DFT results

We ran LDA (VWN) on RuSF (P3m1, No. 156) and found that its density of states within about 0.2 eV of the Fermi level is 1.135 states/eV per atom, its mean Fermi velocity is 1.331 10⁵ m/s and its largest spin moment on one atom is 0.000 μB.
When ScZnAg2 (P4mm, No. 99) (in the unit cell of ScAuAg2) is calculated with r2SCAN+SOC, the density of states within about 0.2 eV of the Fermi level is 0.584 states/eV per atom and the mean Fermi velocity is 4.367 10⁵ m/s.
We ran GGA-PBEsol on YTi2 (R-3m, No. 166) and found that its density of states within about 0.2 eV of the Fermi level is 1.399 states/eV per atom, its mean Fermi velocity is 2.415 10⁵ m/s, its shear modulus (Hill average) is 28.23 GPa, its Young's modulus (Hill average) is 75.20 GPa, its elastic constant C11 is 108.1 GPa and its elastic constant C12 is 72.78 GPa.
When MoPd3 (Pmmn, No. 59) is calculated with optPBE-vdW, the density of states within about 0.2 eV of the Fermi level is 0.786 states/eV per atom.
We ran LDA on HfAu4 (I4/m, No. 87) and found that its density of states within about 0.2 eV of the Fermi level is 0.266 states/eV per atom.
We ran LDA on Ti6PtIn (Pm-3, No. 200) and found that its density of states within about 0.2 eV of the Fermi level is 1.261 states/eV per atom.
When VPbO2 (R-3m, No. 166) (+2% axial strain in the [1-100] direction) is calculated with GGA-PBEsol, the density of states within about 0.2 eV of the Fermi level is 0.868 states/eV per atom, the mean Fermi velocity is 2.305 10⁵ m/s, the spin polarisation near the Fermi level is 89.10 %, the largest spin moment on one atom is 1.475 μB and the uniaxial stress, positive in tension is 0.041 GPa.
We ran HSE on Ta4W5 (P-3m1, No. 164) and found that its density of states within about 0.2 eV of the Fermi level is 0.589 states/eV per atom.